[HSE06] an N vacancy with added 2 F near the interface of Si3N4 on the polar faces of GaN, 1.4 Å into the amorphous Si3N4 from interface 2, the N face, (000-1), of GaN against Si3N4 (remark: one site in one model; not checked against measurements): binding energy (positive if bound) relative to 2 separate atoms of interstitial F 4.7 Å into the amorphous Si3N4 (Fermi level at the VBM of GaN) = 7.73 eV, binding energy (positive if bound) relative to 2 separate atoms of interstitial F 4.7 Å into the amorphous Si3N4 (Fermi level at mid-gap of GaN) = 3.92 eV, binding energy (positive if bound) relative to 2 separate atoms of interstitial F 4.7 Å into the amorphous Si3N4 (Fermi level at the CBM of GaN) = 1.68 eV